Simulation summary

compound & case & theory & remark & bond dissociation enthalpy at 298 K [kJ/mol] \\
\hline
gas-phase reaction Cu(iPr-amd) → Cu + iPr-amd & iPr-amd: N,N'-diisopropylacetamidinato & CCSD(T)//PBE0-D3(BJ) & not checked against measurements; the program warned about an electronic state & 293.4 \\
the gas-phase reaction In(OAc)3 → In(OAc)2 + OAc & - & CCSD(T)//PBE0-D3(BJ) & not checked against measurements; the program warned about an electronic state & 412.0 \\
gas-phase reaction Cu(NH2) → Cu + NH2 & - & CCSD(T)//PBE0-D3(BJ) & not checked against measurements; the program warned about an electronic state & 262.1 \\
the gas-phase reaction BCl2(O2CH) → BCl2 + O2CH & - & CCSD(T)//PBE0-D3(BJ) & not checked against measurements; a large T1 diagnostic; the program warned about an electronic state & 545.3 \\